With r2SCAN+D3(BJ), we obtain for Nb<sub>2</sub>CSSe (P3m1, no. 156) a unit-cell edge length a of 3.293 Å, a c lattice constant of 8.809 Å, a density ρ of 6.201 g/cm³, an average nearest-neighbor distance of 2.361 Å and an average spacing between adjacent layers of 8.809 Å.

Calculations on Ir substituting for Co in TaCoAl5 (P4/mmm) (1 in 4) with r2SCAN yield a unit-cell edge length a of 4.072 Å, a c lattice constant of 6.509 Å, a mean distance between the dopant and its 8 nearest neighbours of 2.481 Å and a relative change in mean atomic volume of 1.818 %.

With r2SCAN, we obtain for the point defect Ge<sub>Pd</sub> in δ-Pd<sub>2</sub>Al<sub>3</sub> (8.33% Ge) a unit-cell edge length a of 4.245 Å, a c lattice constant of 5.144 Å, a mean distance between the dopant and its 11 nearest neighbours of 2.768 Å and a relative change in mean atomic volume of 1.006 %.

Calculations on K<sub>3</sub>NbSe<sub>2</sub>Te<sub>2</sub> (Fmm2, no. 42) with HSE06 yield a unit-cell edge length a of 10.88 Å, a lattice constant b of 12.67 Å and a c lattice constant of 8.614 Å.

With r2SCAN, we obtain for the point defect Ag<sub>Zn</sub> in Sr<sub>2</sub>ZnTeO<sub>6</sub> (C2/m, no. 12) (1 in 4) a unit-cell edge length a of 9.884 Å, a lattice constant b of 5.600 Å, a c lattice constant of 5.665 Å, a mean distance between the dopant and its 6 nearest neighbours of 2.207 Å and a relative change in mean atomic volume of 2.581 %.

Calculations on the point defect As<sub>Te</sub> (site 2 of 3) in ordered Sb<sub>2</sub>Se<sub>1.5</sub>Te<sub>1.5</sub> (Cm, no. 8) (1 in 9) with rVV10 yield a unit-cell edge length a of 7.356 Å, a lattice constant b of 4.227 Å, a c lattice constant of 19.80 Å, a mean distance between the dopant and its 3 nearest neighbours of 2.788 Å and a relative change in mean atomic volume of -1.474 %.

With PBEsol, we obtain for SrCaSi (P31m, no. 157) a unit-cell edge length a of 7.997 Å and a c lattice constant of 4.774 Å.

Calculations on the point defect Mg<sub>Fe</sub> in Fr<sub>3</sub>FeF<sub>6</sub> (Fm-3m, no. 225) (1 in 4) with r2SCAN yield a unit-cell edge length a of 9.619 Å, a mean distance between the dopant and its 6 nearest neighbours of 1.998 Å and a relative change in mean atomic volume of -0.498 %.

With r2SCAN, we obtain for Ta5Nb3C4 (Cm) a unit-cell edge length a of 11.29 Å, a lattice constant b of 3.119 Å and a c lattice constant of 10.81 Å.

Calculations on the point defect Al<sub>Ga</sub> in TaPd<sub>9</sub>Ga<sub>2</sub> (P4/mmm, no. 123) (1 in 8) with r2SCAN yield a unit-cell edge length a of 3.912 Å, a c lattice constant of 11.65 Å, a mean distance between the dopant and its 12 nearest neighbours of 2.755 Å and a relative change in mean atomic volume of -0.024 %.

With r2SCAN+D3(BJ), we obtain for γ′-gallium selenide (R-3m, no. 166) a unit-cell edge length a of 3.765 Å, a c lattice constant of 24.05 Å, a density ρ of 5.018 g/cm³, an average nearest-neighbor distance of 2.441 Å and a mean separation ⟨d⟩ between gallium and its 4 closest neighbors of 2.450 Å. In the lab, GaSe (hexagonal) shows a density of 5.03 g/cm³ (300 K).

Calculations on BaSr2RhO5 (Immm) with r2SCAN yield a unit-cell edge length a of 3.838 Å, a lattice constant b of 5.991 Å and a c lattice constant of 11.82 Å.

Calculations on the point defect Na<sub>K</sub> in ordered Cs<sub>2.5</sub>K<sub>0.5</sub>Bi (P-6m2, no. 187) (1 in 4) with r2SCAN yield a unit-cell edge length a of 6.534 Å, a c lattice constant of 12.07 Å, a mean distance between the dopant and its 3 nearest neighbours of 3.670 Å and a relative change in mean atomic volume of -1.017 %.

With r2SCAN, we obtain for the point defect Na<sub>K</sub> in KInP (C2/m, no. 12) (1 in 12) a unit-cell edge length a of 10.92 Å, a lattice constant b of 4.220 Å, a c lattice constant of 7.657 Å, a mean distance between the dopant and its 4 nearest neighbours of 3.183 Å and a relative change in mean atomic volume of -1.026 %.

With HSE06, we obtain for Br substituting for P in MgGeP2 (I-42d) (1 in 16) a unit-cell edge length a of 5.734 Å, a c lattice constant of 10.90 Å, a mean distance between the dopant and its 4 nearest neighbours of 2.700 Å and a relative change in mean atomic volume of 1.620 %.

With r2SCAN, we obtain for Nb<sub>6</sub>Mn<sub>5</sub>Ru (Immm, no. 71) a unit-cell edge length a of 4.344 Å, a lattice constant b of 6.146 Å and a c lattice constant of 13.02 Å.

With r2SCAN, we obtain for the point defect Nb<sub>Hf</sub> in YHfIr<sub>2</sub> (P4/mmm, no. 123) (1 in 8) a unit-cell edge length a of 3.204 Å, a mean distance between the dopant and its 8 nearest neighbours of 2.734 Å and a relative change in mean atomic volume of -0.246 %.

Calculations on α-lithium oxide with PBEsol yield a unit-cell edge length a of 4.586 Å. As measured, Li2O (Fm-3m) has a = 4.628 Å (antifluorite).

With r2SCAN, we obtain for FrCrN2 (Fd-3m) a unit-cell edge length a of 8.219 Å.

With r2SCAN, we obtain for the point defect Se<sub>P</sub> in BaPt<sub>2</sub>P (I4<sub>1</sub>/amd, no. 141) (1 in 8) a unit-cell edge length a of 5.243 Å, a c lattice constant of 15.37 Å, a mean distance between the dopant and its 4 nearest neighbours of 2.509 Å and a relative change in mean atomic volume of 0.891 %.

With HSE06, we obtain for Sb substituting for Te in CdGa2Se2Te2 (C2) (1 in 10) a unit-cell edge length a of 8.344 Å, a lattice constant b of 11.35 Å, a c lattice constant of 5.982 Å, a mean distance between the dopant and its 3 nearest neighbours of 2.684 Å and a relative change in mean atomic volume of 0.342 %.

With PBEsol, we obtain for a (100) slab of TiRhSi (about 12 Å thick) a unit-cell edge length a of 3.796 Å, a lattice constant b of 7.191 Å, an average nearest-neighbor distance of 2.433 Å and a vertical height h between the lowest and highest atoms of 11.29 Å.

Calculations on the point defect Rb<sub>Ba</sub> in Ba<sub>2</sub>ZnSi<sub>2</sub>O<sub>7</sub> (C2/c, no. 15) (12.5% Rb) with r2SCAN yield a unit-cell edge length a of 8.466 Å, a lattice constant b of 10.78 Å, a c lattice constant of 8.464 Å, a mean distance between the dopant and its 8 nearest neighbours of 2.946 Å and a relative change in mean atomic volume of 0.951 %.

Calculations on LaRu2Sb2 (P4/nmm) with r2SCAN yield a unit-cell edge length a of 4.570 Å and a c lattice constant of 10.36 Å.

Calculations on Sn3Ge4Te7 (Cm) with PBEsol yield a unit-cell edge length a of 14.82 Å, a lattice constant b of 8.551 Å and a c lattice constant of 25.45 Å.

With r2SCAN, we obtain for the point defect P<sub>In</sub> in silver indium selenide (R-3m, no. 166) (1 in 7) a unit-cell edge length a of 3.961 Å, a c lattice constant of 20.02 Å, a mean distance between the dopant and its 6 nearest neighbours of 2.799 Å and a relative change in mean atomic volume of 0.448 %.

Calculations on Pd substituting for Pt in Ir3Pt (C2/m) (1 in 9) with r2SCAN yield a unit-cell edge length a of 4.740 Å, a lattice constant b of 2.737 Å, a c lattice constant of 9.052 Å, a mean distance between the dopant and its 12 nearest neighbours of 2.754 Å and a relative change in mean atomic volume of -0.118 %.

Calculations on Cs substituting for K in KTlTe5 (Cm) (1 in 4) with r2SCAN yield a unit-cell edge length a of 11.39 Å, a lattice constant b of 9.110 Å, a c lattice constant of 5.707 Å, a mean distance between the dopant and its 9 nearest neighbours of 3.842 Å and a relative change in mean atomic volume of 2.083 %.

Calculations on Li<sub>4</sub>HF<sub>3</sub> (Pm-3m, no. 221) with PBEsol yield a unit-cell edge length a of 4.004 Å.

Calculations on the point defect La<sub>Sr</sub> in Sr<sub>2</sub>Pt<sub>3</sub>AgAl<sub>4</sub> (P-4m2, no. 115) (1 in 8) with r2SCAN yield a unit-cell edge length a of 4.442 Å, a c lattice constant of 10.21 Å, a mean distance between the dopant and its 16 nearest neighbours of 3.376 Å and a relative change in mean atomic volume of -0.207 %.

With r2SCAN, we obtain for Ga<sub>3</sub>P<sub>2</sub>As (P3m1, no. 156) a unit-cell edge length a of 3.892 Å and a c lattice constant of 19.27 Å.

Calculations on the point defect Sn<sub>Sb</sub> in BaSrSbI (R3m, no. 160) (1 in 7) with HSE06 yield a unit-cell edge length a of 5.001 Å, a c lattice constant of 24.12 Å, a mean distance between the dopant and its 6 nearest neighbours of 3.401 Å and a relative change in mean atomic volume of 0.642 %.